Simulation summary

r²SCAN gives LaNi₂Si (P6₃/mmc) an interband contribution to ε2 at 0.5 eV of 47, an interband contribution to ε2 at 0.75 eV of 34, an interband contribution to ε2 at 1 eV of 23, an interband contribution to ε2 at 1.25 eV of 16, an interband contribution to ε2 at 1.5 eV of 18 and an interband contribution to ε2 at 2 eV of 15. r²SCAN gives NZnZr₂ (Cmcm) an interband contribution to ε2 at 3 eV of 11 and an interband contribution to ε2 at 5 eV of 8.1. r²SCAN predicts that As₄S₃Sc₈ (C2/m) has an interband contribution to ε2 at 0.5 eV of 42, an interband contribution to ε2 at 0.75 eV of 22, an interband contribution to ε2 at 1 eV of 21, an interband contribution to ε2 at 1.25 eV of 11, an interband contribution to ε2 at 1.5 eV of 7.6 and an interband contribution to ε2 at 2 eV of 5.0. r²SCAN+rVV10 predicts that Sb₃Tb₄ (I4̄3d) has an interband contribution to ε2 at 0.5 eV of 79, an interband contribution to ε2 at 0.75 eV of 14, an interband contribution to ε2 at 1 eV of 12, an interband contribution to ε2 at 1.25 eV of 17, an interband contribution to ε2 at 1.5 eV of 14 and an interband contribution to ε2 at 2 eV of 9.9. r²SCAN predicts that Ag₂Sn₄Sr₃ (C2/m) has an interband contribution to ε2 at 3 eV of 11 and an interband contribution to ε2 at 5 eV of 5.4. r²SCAN gives GePdPt₂ (Fmmm) an interband contribution to ε2 at 0.5 eV of 57, an interband contribution to ε2 at 0.75 eV of 43, an interband contribution to ε2 at 1 eV of 34, an interband contribution to ε2 at 1.25 eV of 35, an interband contribution to ε2 at 1.5 eV of 42 and an interband contribution to ε2 at 2 eV of 33. r²SCAN predicts that PdPtV₆ (Pm3̄) has an interband contribution to ε2 at 0.5 eV of 123, an interband contribution to ε2 at 0.75 eV of 72, an interband contribution to ε2 at 1 eV of 56, an interband contribution to ε2 at 1.25 eV of 53, an interband contribution to ε2 at 1.5 eV of 53 and an interband contribution to ε2 at 2 eV of 36. r²SCAN gives ScHfNiRu (F-43m) an interband contribution to ε2 at 0.5 eV of 38, an interband contribution to ε2 at 0.75 eV of 43, an interband contribution to ε2 at 1 eV of 32, an interband contribution to ε2 at 1.25 eV of 20, an interband contribution to ε2 at 1.5 eV of 15 and an interband contribution to ε2 at 2 eV of 13. r²SCAN gives Sr3Ni2Al7 (R-3m) an interband contribution to ε2 at 3 eV of 13 and an interband contribution to ε2 at 5 eV of 6.1. r²SCAN gives Ca8Cu2In (C2/m) an interband contribution to ε2 at 0.5 eV of 86, an interband contribution to ε2 at 0.75 eV of 56, an interband contribution to ε2 at 1 eV of 35, an interband contribution to ε2 at 1.25 eV of 23, an interband contribution to ε2 at 1.5 eV of 16 and an interband contribution to ε2 at 2 eV of 9.1. r²SCAN predicts that AgAu₂Sn (Fm3̄m) has an interband contribution to ε2 at 3 eV of 11 and an interband contribution to ε2 at 5 eV of 4.4. r²SCAN gives Ag₃La₂Sc (P4/mmm) an interband contribution to ε2 at 0.5 eV of 60, an interband contribution to ε2 at 0.75 eV of 43, an interband contribution to ε2 at 1 eV of 30, an interband contribution to ε2 at 1.25 eV of 19, an interband contribution to ε2 at 1.5 eV of 14 and an interband contribution to ε2 at 2 eV of 11. r²SCAN predicts that FeMoNi₆ (P4/mmm) has an interband contribution to ε2 at 0.5 eV of 75, an interband contribution to ε2 at 0.75 eV of 59, an interband contribution to ε2 at 1 eV of 43, an interband contribution to ε2 at 1.25 eV of 61, an interband contribution to ε2 at 1.5 eV of 56 and an interband contribution to ε2 at 2 eV of 41. r²SCAN gives Ba₂Ga₂Ge₂P (C2/m) an interband contribution to ε2 at 3 eV of 15 and an interband contribution to ε2 at 5 eV of 7.8. r²SCAN predicts that BaGeMn (P4/nmm) has an interband contribution to ε2 at 0.5 eV of 6.0, an interband contribution to ε2 at 0.75 eV of 6.5, an interband contribution to ε2 at 1 eV of 9.3, an interband contribution to ε2 at 1.25 eV of 12, an interband contribution to ε2 at 1.5 eV of 15 and an interband contribution to ε2 at 2 eV of 15. r²SCAN+rVV10 gives Bi₂GaLa (P6/mmm) an interband contribution to ε2 at 0.5 eV of 74, an interband contribution to ε2 at 0.75 eV of 44, an interband contribution to ε2 at 1 eV of 33, an interband contribution to ε2 at 1.25 eV of 26, an interband contribution to ε2 at 1.5 eV of 22 and an interband contribution to ε2 at 2 eV of 17. r²SCAN predicts that Ag₃La₂ScSn₄ (P4̄m2) has an interband contribution to ε2 at 0.5 eV of 31, an interband contribution to ε2 at 0.75 eV of 25, an interband contribution to ε2 at 1 eV of 24, an interband contribution to ε2 at 1.25 eV of 27, an interband contribution to ε2 at 1.5 eV of 22 and an interband contribution to ε2 at 2 eV of 22. r²SCAN predicts that B₂Rh₃ (R3̄c) has an interband contribution to ε2 at 3 eV of 7.0 and an interband contribution to ε2 at 5 eV of 10. r²SCAN predicts that AlLaSi (P6̄m2) has an interband contribution to ε2 at 3 eV of 13 and an interband contribution to ε2 at 5 eV of 7.0. r²SCAN predicts that Cu₃GeMg₂ (R3̄m) has an interband contribution to ε2 at 3 eV of 11 and an interband contribution to ε2 at 5 eV of 5.4. r²SCAN gives AlBa₂Si (Amm2) an interband contribution to ε2 at 0.5 eV of 8.9, an interband contribution to ε2 at 0.75 eV of 12, an interband contribution to ε2 at 1 eV of 13, an interband contribution to ε2 at 1.25 eV of 14, an interband contribution to ε2 at 1.5 eV of 14 and an interband contribution to ε2 at 2 eV of 12. r²SCAN+rVV10 predicts that CLa₆P₂S₃ (C2/m) has an interband contribution to ε2 at 3 eV of 5.1 and an interband contribution to ε2 at 5 eV of 7.3. r²SCAN predicts that Al₅IrLaPt (Imm2) has an interband contribution to ε2 at 3 eV of 12 and an interband contribution to ε2 at 5 eV of 8.4. r²SCAN gives Mn₈N (I4/mmm) an interband contribution to ε2 at 0.5 eV of 69, an interband contribution to ε2 at 0.75 eV of 25, an interband contribution to ε2 at 1 eV of 19, an interband contribution to ε2 at 1.25 eV of 14, an interband contribution to ε2 at 1.5 eV of 15 and an interband contribution to ε2 at 2 eV of 12. r²SCAN predicts that BaGaPd₂ (P6₃/mmc) has an interband contribution to ε2 at 3 eV of 6.4 and an interband contribution to ε2 at 5 eV of 4.6. r²SCAN predicts that BaMg2PtAg (I4mm) has an interband contribution to ε2 at 3 eV of 5.7 and an interband contribution to ε2 at 5 eV of 2.8. r²SCAN gives Co₃Mg₂Sn (R3̄m) an interband contribution to ε2 at 0.5 eV of 38, an interband contribution to ε2 at 0.75 eV of 42, an interband contribution to ε2 at 1 eV of 41, an interband contribution to ε2 at 1.25 eV of 33, an interband contribution to ε2 at 1.5 eV of 25 and an interband contribution to ε2 at 2 eV of 19. r²SCAN+rVV10 gives AgScTe3 (P21/m) an interband contribution to ε2 at 0.5 eV of 0.90, an interband contribution to ε2 at 0.75 eV of 4.0, an interband contribution to ε2 at 1 eV of 6.3, an interband contribution to ε2 at 1.25 eV of 5.9, an interband contribution to ε2 at 1.5 eV of 7.5 and an interband contribution to ε2 at 2 eV of 9.3. r²SCAN gives CHf₃Te (Cmcm) an interband contribution to ε2 at 3 eV of 11 and an interband contribution to ε2 at 5 eV of 10. r²SCAN predicts that Cu₃PdZn₄ (I4/mmm) has an interband contribution to ε2 at 0.5 eV of 79, an interband contribution to ε2 at 0.75 eV of 86, an interband contribution to ε2 at 1 eV of 26, an interband contribution to ε2 at 1.25 eV of 10, an interband contribution to ε2 at 1.5 eV of 5.5 and an interband contribution to ε2 at 2 eV of 2.5. r²SCAN predicts that AlNi₄Y (F4̄3m) has an interband contribution to ε2 at 3 eV of 10 and an interband contribution to ε2 at 5 eV of 9.5. r²SCAN gives Al₂Cu₉La (I4₁/amd) an interband contribution to ε2 at 3 eV of 9.7 and an interband contribution to ε2 at 5 eV of 6.6.